{"compound": "Li₇TaO₆", "space_group": "R3", "method": "LDA", "hole effective mass (harmonic mean over directions) [m0]": 1.123}
{"compound": "TiSi2O6", "space_group": "C222", "method": "r²SCAN", "hole effective mass (harmonic mean over directions) [m0]": 2.101}
{"compound": "CdZn₄S₄Se", "space_group": "R3m", "system": "(0001) biaxial strain, ε_∥ = +1.5%, ε_⊥ = 0", "method": "PBEsol", "hole effective mass (harmonic mean over directions) [m0]": 0.320, "E_strained − E_unstrained [meV atom⁻¹]": 4.168, "mean biaxial stress (tension positive) [GPa]": 2.323}
{"compound": "MgCdSn₂O₆", "space_group": "R3", "method": "PBE", "hole effective mass (harmonic mean over directions) [m0]": 2.349}
{"compound": "Ba₂PbSn₃O₉", "space_group": "P4/mmm", "system": "uniaxial ε_[100] = +3%, ε_⊥ = 0", "method": "r²SCAN", "remark": "doubtful", "hole effective mass (harmonic mean over directions) [m0]": 1.171, "E_strained − E_unstrained [meV atom⁻¹]": 9.749}
{"compound": "Mo₂SSe₃", "space_group": "Pmn2₁", "system": "-0.8% isotropic strain within the (001) plane", "method": "GFN1-xTB (tight binding)", "remark": "doubtful: it relaxed to a cell whose proportions differ from the given one's by over 8%", "hole effective mass (harmonic mean over directions) [m0]": 1.457, "E_strained − E_unstrained [meV atom⁻¹]": 1.264, "mean biaxial stress (tension positive) [GPa]": -1.318}
{"compound": "Sb4Se3Te3", "system": "sheet", "method": "PBE", "remark": "doubtful: the gap is so narrow that the bands may be inverted", "hole effective mass (harmonic mean over directions) [m0]": 0.444}
{"compound": "ScAlO3", "space_group": "Cm", "method": "mBJ", "remark": "doubtful", "hole effective mass (harmonic mean over directions) [m0]": 2.277}
{"compound": "Pd₃Nb₂S₈", "space_group": "Pbam", "method": "BLYP", "hole effective mass (harmonic mean over directions) [m0]": 0.815}
{"compound": "YInB₂N₄", "space_group": "P2/m", "method": "PBEsol", "remark": "doubtful", "hole effective mass (harmonic mean over directions) [m0]": 0.737}
{"compound": "MgPb2S2Se", "space_group": "P3m1", "method": "LDA", "hole effective mass (harmonic mean over directions) [m0]": 0.628}
{"compound": "BP (boron monophosphide)", "space_group": "P-6m2", "system": "+1% isotropic strain within the (0001) plane", "method": "r²SCAN", "remark": "doubtful: the k-points may have missed a band edge, or a crossing of bands", "hole effective mass (harmonic mean over directions) [m0]": 0.392}
{"compound": "GeS (germanium(II) sulfide)", "system": "2D slab, in-plane ε_xx = ε_yy = -1.2%", "method": "revPBE", "hole effective mass (harmonic mean over directions) [m0]": 0.720, "E_strained − E_unstrained [meV atom⁻¹]": 1.814, "mean in-plane stress (σ_xx + σ_yy)/2 (negative in compression) [N/m]": -0.468}
{"compound": "BaAl₂TiO₆", "space_group": "R32", "method": "PBE", "hole effective mass (harmonic mean over directions) [m0]": 1.036}
{"compound": "In₃TeSeS", "space_group": "Cm", "system": "pressure: 4.5 GPa", "method": "TPSS", "hole effective mass (harmonic mean over directions) [m0]": 0.276}
{"compound": "Ge₃Cl₈", "space_group": "P2₁/c", "system": "-1.6% uniaxial strain parallel to [010]", "method": "LDA", "remark": "doubtful", "hole effective mass (harmonic mean over directions) [m0]": 1.304}
{"compound": "Be₂Cd₂SeTe₃", "space_group": "R3m", "method": "PBE", "hole effective mass (harmonic mean over directions) [m0]": 0.316, "G_VRH [GPa]": 21.86, "VRH Young's modulus [GPa]": 56.52, "C11 [GPa]": 72.73, "C12 [GPa]": 27.69}
{"compound": "ScPO₄ (scandium(III) phosphate)", "space_group": "I-4", "method": "PBE+D3(BJ)-ATM", "remark": "doubtful", "hole effective mass (harmonic mean over directions) [m0]": 2.975}
{"compound": "Pb₂ZrTiO₆ (lead zirconate titanate 50/50)", "space_group": "Pmm2", "system": "-2.25% isotropic strain within the (001) plane", "method": "SCAN", "remark": "doubtful", "hole effective mass (harmonic mean over directions) [m0]": 0.517}
{"compound": "TeBr₂ (tellurium(II) bromide)", "space_group": "P4₂/mnm", "method": "rev-vdW-DF2", "hole effective mass (harmonic mean over directions) [m0]": 0.572}
{"compound": "GaYO₃", "space_group": "P3m1", "method": "WC", "remark": "doubtful", "hole effective mass (harmonic mean over directions) [m0]": 1.354}
{"compound": "W₂Mo₂SSe₇", "space_group": "Pm", "method": "GFN1-xTB (tight binding)", "remark": "doubtful: it relaxed to a cell whose proportions differ from the given one's by over 8%", "hole effective mass (harmonic mean over directions) [m0]": 0.675}
{"compound": "MgGeO₃ (magnesium metagermanate)", "space_group": "P4mm", "system": "pressure: 0.5 GPa", "method": "revPBE+D3(BJ)", "remark": "doubtful", "hole effective mass (harmonic mean over directions) [m0]": 1.183}
{"compound": "Ba₂Sr₂MoRuO₈", "space_group": "Amm2", "system": "(001) biaxial strain, ε_∥ = +2%, ε_⊥ = 0", "method": "PBE", "remark": "doubtful: the gap is so narrow that the bands may be inverted", "hole effective mass (harmonic mean over directions) [m0]": 2.103}
{"compound": "monoclinic zirconium oxide", "space_group": "P2₁/c", "system": "+3.6% shear, axes [010] and [001]", "method": "PBE", "remark": "doubtful: the differences between the cells may be largely numerical noise or rounding", "hole effective mass (harmonic mean over directions) [m0]": 2.622}
{"compound": "MgSnS₃", "space_group": "P1", "method": "AM05", "hole effective mass (harmonic mean over directions) [m0]": 0.837}
{"compound": "Sc2O3", "space_group": "Ia-3", "system": "on the lattice of In2O3", "method": "PBE", "remark": "doubtful", "hole effective mass (harmonic mean over directions) [m0]": 1.478}
{"compound": "ScGa2BP4", "space_group": "Pm", "system": "at 8 GPa", "method": "PBE", "hole effective mass (harmonic mean over directions) [m0]": 0.582}
{"compound": "Ga₂AlAs₃", "space_group": "P3m1", "system": "lattice parameters set to Ga₂AlP₃ values", "method": "r2SCAN+D3(BJ)", "hole effective mass (harmonic mean over directions) [m0]": 0.219}
{"compound": "PbCl₂ (lead dichloride)", "space_group": "P4₂/mnm", "method": "LDA", "hole effective mass (harmonic mean over directions) [m0]": 1.242}
{"compound": "LuGa₂AlO₆", "space_group": "R3", "method": "PBE", "hole effective mass (harmonic mean over directions) [m0]": 1.988}
{"compound": "SrCa₃Zn₂N₄", "space_group": "Amm2", "system": "(001) biaxial strain, ε_∥ = +1.5%, ε_⊥ = 0", "method": "LDA", "hole effective mass (harmonic mean over directions) [m0]": 0.769}